DFT results

Formula; Symmetry; Case; Functional; Remark; Result
Al2BiLaO6; P42/mcm, no. 132; -3% isotropic strain within the (001) plane; PET-OMat-S (machine-learned potential); -; "strain energy 20.48 meV/atom; average of the two in-plane principal stresses (tension taken as positive) -10.44 GPa"
VPt2S6; -; sheet; DFT-PBE; -; net magnetization 0.11 μ_B/atom
ordered Ba0.5Sr0.5TiO3; P4/mmm, no. 123; sheared by +3% between the [110] and [001] axes; rigid-ion Morse (force field); -; "strain energy 4.424 meV/atom; shearing stress (τ) 3.796 GPa"
Ru3NiRh2Al6; Cmmm; -; PET-OMat-S (machine-learned potential); without LO-TO splitting; highest optical phonon frequency at Γ 364 cm⁻¹
Ca2HfO6Sn; Fm-3m, no. 225; -; DFT-PBEsol; -; atomic volume 13.2 Å3/atom
GeN4Si2; P21/m, no. 11; +1% axial strain in the [010] direction; DFT-PBEsol; -; me* 0.42 m_0
ZrSb2; Fddd; -1.5% biaxial strain in the (100) plane; MACE-MPA-0 (machine-learned potential); -; "strain energy 6.108 meV/atom; average of the two in-plane principal stresses (tension taken as positive) -2.920 GPa"
Cd2MgS2Se; P3m1, no. 156; -; DFT-PBEsol; -; "shear modulus (VRH average) 16.60 GPa; Hill-averaged Young's modulus 45.35 GPa; elastic constant C11 84.48 GPa; elastic constant C12 45.07 GPa; elastic constant C13 39.72 GPa"
O5TaV; Pmn21, no. 31; with the lattice vectors of TaNbO5; DFT-HSE06; -; calculated band gap 3.03 eV
sarcopside-type Ni3O8P2; -; +1% axial strain in the [010] direction; DFT-PBEsol; doubtful; hole effective mass (harmonic mean over directions) 1.868 m_0
IrRu; P-6m2, no. 187; -; DFT-PBEsol; -; atomic volume 13.7 Å3/atom
ordered PbGe0.5Sn0.5; Pmm2, no. 25; -; DFT-PBEsol; -; density of states within about 0.2 eV of the Fermi energy 0.264 states/eV per atom
Co3RuSi8; R-3m, no. 166; -; PET-OMat-S (machine-learned potential); -; lowest Γ-point phonon frequency excluding acoustic modes (imaginary reported as negative) 85.48 cm⁻¹
FeGe2LaPd; F222, no. 22; -2.4% isotropic strain within the (001) plane; DFT-PBE; -; calculated band gap 0.00 eV
AgGaSeTe; Cc, no. 9; +1.2% isotropic strain within the (001) plane; DFT-PBEsol; -; calculated band gap 0.20 eV
Er2Mn12Pr; Immm, no. 71; -; DFT-PBE; -; atomic volume 14.8 Å3/atom
ordered In0.5Ga0.5Se; P3m1, no. 156; -; GLLB-SC; -; hole effective mass (harmonic mean over directions) 0.301 m_0
Mo2NiPtSi4; Pm, no. 6; -; DFT-PBE; -; density of states within about 0.2 eV of the Fermi energy 0.320 states/eV per atom
In4PAsSb2; Cm; -; DFT-PBEsol; -; "minimum first-shell distance around In 2.547 angstrom; distance from In to its farthest first-shell neighbor 2.825 angstrom"
GaTe; -; sheet, with the lattice vectors of GaSe; HSEsol; -; calculated minimum direct band gap 2.964 eV
CaGeHgSe3; P-6, no. 174; -; GW (G0W0 from PBE); -; calculated minimum direct band gap 2.233 eV
PtS4Zr; P2/m, no. 10; -1.2% axial strain in the [010] direction; MACE-MPA-0+D3(BJ) (machine-learned potential); -; atomic volume 20.2 Å3/atom
In4Se3S; P3m1; -; PBEsol+D3; -; hole effective mass (harmonic mean over directions) 0.147 m_0
CoGe; R-3m, no. 166; +0.5% isotropic strain within the (11-20) plane; DFT-PBEsol; -; atomic volume 12.4 Å3/atom
B2Ho3RhV4; P4/mbm, no. 127; -; DFT-PBE; 4f levels left out; calculated lowest unoccupied minus highest occupied band energy on the Brillouin-zone sampling grid (can exceed the band gap, 0 if smaller than 0.1 eV) 0.00 eV
ordered AgTa0.5Nb0.5O3; R-3, no. 148; -; TPSS; doubtful: it includes the strain energy of another functional's geometry; formation energy per atom -1.86 eV atom⁻¹
CdPb2SeTe2; I4mm, no. 107; +3% isotropic strain within the (001) plane; DFT-r2SCAN; -; "strain energy 16.03 meV/atom; average of the two in-plane principal stresses (tension taken as positive) 2.628 GPa"
C5HfSi5Sn; P3m1, no. 156; at 15 GPa; DFT-PBE; doubtful; density of states within about 0.4 eV of the Fermi energy 0.191 states/eV per atom
AlGaNP; Cm, no. 8; +0.8% isotropic strain within the (001) plane; DFT-r2SCAN; -; atomic volume 15.2 Å3/atom
ordered InGa0.5Al0.5O3; R3, no. 146; +1.6% isotropic strain within the (0001) plane; PBE0@PBE; -; calculated minimum direct band gap 4.138 eV
As2Fe2H2O10Pb; C2/m, no. 12; -1% isotropic strain within the (100) plane; DFT-PBE; doubtful; density of states within about 0.4 eV of the Fermi energy 0.269 states/eV per atom
TaAl; P4/mmm; +2% uniaxial strain along [001]; PET-OMat-S (machine-learned potential); -; lowest Γ-point phonon frequency excluding acoustic modes (imaginary reported as negative) 208.2 cm⁻¹